With r2SCAN, we obtain for a Si dangling bond (backed by three Si, a centre of the Pb family) with added H near the interface of SiO2 on biaxially strained Si0.75Ge0.25(110) (in-plane lattice constant of Si) (z = 0.8 Å into Si0.75Ge0.25, with z = 0 at interface 2) (remark: one site in one model; a lower structure may be missing; the same calculation in HSE06 missed its lab check) a binding energy (positive if bound) relative to interstitial H 9.5 Å into the Si0.75Ge0.25 (Fermi level at the VBM of Si0.75Ge0.25) of 2.30 eV, a binding energy (positive if bound) relative to interstitial H 9.5 Å into the Si0.75Ge0.25 (Fermi level at mid-gap of Si0.75Ge0.25) of 2.58 eV and a binding energy (positive if bound) relative to interstitial H 9.5 Å into the Si0.75Ge0.25 (Fermi level at the CBM of Si0.75Ge0.25) of 2.31 eV.